{"formula": "K2PtH4", "sg": "I4/mmm", "xc": "DFT (PBEsol)", "bulk modulus [GPa]": 18}
{"formula": "MoReO6", "sg": "#129", "case": "-1.5% biaxial strain in the (001) plane", "xc": "r2SCAN meta-GGA", "strain normal to the (001) plane [%]": 1.297}
{"formula": "Al4TeSeS2", "sg": "#156", "xc": "DFT-LDA", "elastic constant C33 [GPa]": 35.09, "elastic constant C44 [GPa]": 9.67, "Poisson's ratio (Hill average)": 0.246}
{"formula": "FeRuIn2O6", "sg": "#146", "xc": "DFT (PBEsol)", "formation energy [eV per atom]": -1.29}